First-principles data

compound & case & theory & remark & result \\
\hline
amorphous InGaZnO4 of low density (5.24 g/cm³) & Ga atom (bonded to 4 O; to 5 O without the defect; 3.25 Å from the defect) at interstitial H (charge -1; as a hydroxyl; nearest metals Ga at 2.5 Å, In at 2.8 Å, Zn at 3.1 Å, Ga at 3.2 Å and Zn at 5.4 Å) & HSE06 on r2SCAN geometries & such values missed their lab check; a learned potential made the glass; it may ionize in a larger cell; metals trap two of the electrons, and in HSE06 such forms are almost never as stable as charge +1; includes a lasting rearrangement of the glass; the sign means little, as η is near 1 & quadrupole coupling C_Q of ⁷¹Ga 22.6 MHz \\
amorphous Ga2O3 & Ga atom (bonded to 5 O; 3.83 Å from the defect) at an O vacancy holding one H (charge -1; as H on metal; the missing O was bonded to 3 Ga; nearest metals Ga at 1.6 Å, Ga at 1.6 Å, Ga at 2.1 Å, Ga at 3.3 Å and Ga at 3.4 Å) & LAK on r2SCAN geometries & such values missed their lab check; a learned potential made the glass; metals trap two of the electrons, and in HSE06 such forms are almost never as stable as charge +1 & quadrupole coupling C_Q of ⁷¹Ga -15.3 MHz \\
a-InGaO (In:Ga = 1:1) & Ga atom (bonded to 5 O; to 4 O without the defect; 2.53 Å from the defect) at interstitial H (charge -1; as a hydroxyl; nearest metals Ga at 2.5 Å, Ga at 2.5 Å, Ga at 2.5 Å, In at 2.5 Å and Ga at 3.1 Å) & r2SCAN & such values missed their lab check; a learned potential made the glass; metals trap two of the electrons, and in HSE06 such forms are almost never as stable as charge +1; includes a lasting rearrangement of the glass & quadrupole coupling C_Q of ⁷¹Ga -10.1 MHz; field-gradient asymmetry η 0.66 \\